| Crystal | Space group | System | Theory | Remark | Result |
|---|---|---|---|---|---|
| La2AuP2O (110) surface | C2/m, No. 12 | 4.0-Å-thick slab | r2SCAN+D3(BJ) | - | ionization energy 4.20 eV |
| Sc2GeTe | R-3m | neutral O interstitial, 28-atom cell | DFT (r2SCAN) | - | density of states within about 0.4 eV of the Fermi level 0.175 states/eV per atom |
| Mo2IrPt5 | Amm2 | - | revTPSS | doubtful: it includes the strain energy of another functional's geometry | energy of mixing from MoIr3 and MoPt3 in the P63/mmc structure 33.03 meV/atom |
| Ni4Al | C2/m | Si substituting for Al, 1 in 6 | DFT (r2SCAN) | - | substitution energy -0.06 eV |
| Ti3V2N4 | C2/m | (001) surface, 12.4 Å film | DFT (r2SCAN) | - | density of states within about 0.2 eV of the Fermi level 0.581 states/eV per atom |
| Ba2RaAl3Si3H3 | R3, No. 146 | - | HLE17 | - | mean electron effective mass 0.47 m_e |
| Y2ZrP3 | I4/mmm, No. 139 | neutral native Zr interstitial (Zr_i), 30-atom simulation cell | DFT (r2SCAN) | - | largest shift of a host atom 1.219 Å |
| HfWRuC | P-6m2, No. 187 | neutral interstitial H (H_i), 32-atom cell, μi = μi(pure element) | hybrid DFT (HSE06) | doubtful: it includes the strain energy of another functional's geometry | formation energy -0.60 eV |